Calculated properties

Crystal; Space group; System; Method; Remark; Result
SnPbSi6C4Ge4; Pm; -; PW91; -; density of states within about 0.4 eV of the Fermi energy 0.284 states/eV per atom
SnGeS2Te2; -; two-dimensional crystal; rev-vdW-DF2; -; density of states within about 0.4 eV of the Fermi energy 0.470 states/eV per atom
Zr2TaRuO8; Imm2; -; DFT (PBE); doubtful: it includes the strain energy of another functional's geometry; enthalpy of mixing ΔH_mix from the I41md end members ZrRuO4 and ZrTaO4 -102.3 meV/atom
chalcopyrite InCuSe2; -; neutral Cu antisite on the In site, periodic cell with 32 atoms; AM05; doubtful; total magnetic moment per cell 0.006 μ_B
VTaC2; P4/mmm; -; DFT (PBE); -; E_form -0.53 eV atom⁻¹
SnSTe; P3m1; two-dimensional crystal, 2-layer slab; rev-vdW-DF2; -; density of states within about 0.2 eV of the Fermi energy 0.424 states/eV per atom
Hf4ZrN5; Immm; (010) surface, 9.1 Å film; DFT (PBEsol); -; work function Φ 2.18 eV
ordered Mg0.5Zn0.5Se; R3m; -; HSE06@PBE; -; calculated band gap 2.80 eV